First-principles data

FeCoPt (space group I4mm)
functional: PBEsol+DMFT
largest lasting moment of a d shell in the paramagnet: 2.213 μB
largest instantaneous moment of a d shell: 2.595 μB

AsSe2 (space group C2/m), atomically thin sheet, 2L
functional: rVV10
mean electron mass: 0.22 electron masses

In4Ga3AlSe8 (space group P-42m), Zn substituting for In (ZnIn), 1 out of 8
functional: HISS
density of states within about 0.4 eV of the Fermi level: 0.062 states/eV per atom

V4Mo3(0001) (space group R-3m), film thickness 18.6 Å
functional: r2SCAN
mean distance to the nearest neighbour: 2.570 Å
distance between the film's outermost nuclei: 17.25 Å
shortest distance between two atoms: 2.402 Å

Fe2Pd8Sb(100) (space group C2/m), film thickness 20.0 Å
functional: r2SCAN
work function: 4.36 eV

WCo2Pt (space group I-4m2), neutral missing W atom (VW), supercell size: 36 atoms, reference: pure elements
functional: r2SCAN
defect formation energy: 1.78 eV

HRhS2, As substituting for S (4-fold site) in a sheet, 1 in 16
functional: PBEsol
remark: doubtful
work function: 5.29 eV

MgCu2 (space group P63/mmc)
functional: r²SCAN+rVV10
density of states within about 0.4 eV of the Fermi level: 0.361 states/eV per atom

ScMnGe (space group P-62m), (10-10) surface, 11.3 Å film
functional: PBEsol
density of states within about 0.2 eV of the Fermi level: 0.723 states/eV per atom
spin polarisation near the Fermi level: -7.66 %
largest spin moment on one atom: 2.769 μB

MgScRhPt(110) (space group F-43m), film thickness 6.7 Å
functional: r²SCAN+SOC
remark: doubtful: it includes the strain energy of another functional's geometry
surface energy: 1.61 J/m²

CoPdAs6 (space group C2/m), P substituting for As (PAs) (site 3 of 4), 1 out of 24
functional: PET-OMAD-S (machine-learned potential)
substitution energy: -0.12 eV

ScInSe2(11-20) (space group R-3m), film thickness 5.8 Å
functional: r2SCAN
ionization potential: 4.39 eV

V4Cr(10-11) (space group R-3m), film thickness 13.8 Å
functional: HSE06
density of states within about 0.2 eV of the Fermi level: 0.764 states/eV per atom

Pd3Ge4 (space group R-3m), Cd substituting for Pd (next to 7 Ge and 1 Pd), 1 in 12
functional: vdW-DF-cx
density of states within about 0.4 eV of the Fermi level: 0.397 states/eV per atom

Ni5In(100) (space group Cmmm), film thickness 7.3 Å
functional: PBEsol
density of states within about 0.2 eV of the Fermi level: 1.590 states/eV per atom
spin polarisation near the Fermi level: -60.04 %
largest spin moment on one atom: 0.509 μB

α-UH2O4, N substituting for O (NO) (2-fold site), 1 out of 24
functional: HSE06
calculated widest gap near the Fermi level: 1.970 eV
calculated gap between filled and empty levels: 1.792 eV
net spin moment of the cell: 1 μB
largest spin moment on one atom: 0.599 μB

Rh2ZnGe (space group Fm-3m)
functional: optB86b-vdW
density of states within about 0.2 eV of the Fermi level: 0.481 states/eV per atom
mean Fermi velocity: 4.079 10⁵ m/s

LiAc2FeO6 (space group Fm-3m)
functional: TASK
remark: not the ground state
largest spin moment on one atom: 2.807 μB

LaCuRhGe2 (space group I-4m2)
functional: HSE06
remark: doubtful: it includes the strain energy of another functional's geometry
energy of formation: -0.77 eV per atom

Ti2CoNi2Si10 (space group R-3m), neutral Si vacancy (next to 1 Co, 3 Ni and 6 Si), 45-atom cell
functional: HSE06
density of states within about 0.4 eV of the Fermi level: 0.249 states/eV per atom

Cr3Si-type Ti3Pt, Ca substituting for Ti (CaTi), 1 out of 24
functional: MACE-MPA-0 (machine-learned potential)
substitution energy: 2.52 eV

AuAg4In7 (space group Amm2), neutral In vacancy (6-fold site), 24-atom cell, from the pure elements
functional: HSE06
remark: doubtful: it includes the strain energy of another functional's geometry
defect formation energy: 0.75 eV

Ag2Zn8Ga(100) (space group C2/m), film thickness 13.4 Å
functional: r²SCAN+D3(BJ)-ATM
surface energy: 1.26 J/m²

RuNi2Cu2(0001) (space group R-3m), film thickness 10.2 Å
functional: r²SCAN+rVV10
surface energy: 1.86 J/m²